Computed values

binary-encounter-Bethe (BEB) theory on G0W0 levels//ωB97X-D3(BJ) run on gaseous tBuNH2, name: tert-butylamine (remark: not checked against measurements) finished: total cross section for ionization by electron impact at 10 eV = 0.0589 Å², total cross section for ionization by electron impact at 12 eV = 0.319 Å², total cross section for ionization by electron impact at 15 eV = 1.59 Å², total cross section for ionization by electron impact at 20 eV = 4.83 Å², total cross section for ionization by electron impact at 30 eV = 9.67 Å², total cross section for ionization by electron impact at 50 eV = 13.7 Å²
a mean-field microkinetic model on optB88-vdW//rev-vdW-DF2 (worse than guessing on published processes) run on three-step Rh(CH2CHCH2)3/SiCl4/H2 thermal ALD process for RhSi on Si-terminated RhSi(011) (MnP type, b < a < c setting), doses: 10 Pa for 2 s then 100 Pa for 10 s then 100 Pa for 10 s, with 5 s purges (remark: this model missed its lab check; growth from the precursor alone may be false; the precursor already loosens a ligand as it lands; the model has no sink for the precursor's carbon, so any that stays limits growth; self-limited growth, off the film's composition) finished: net per-cycle Si growth at 100 °C = 0.00 atoms/nm²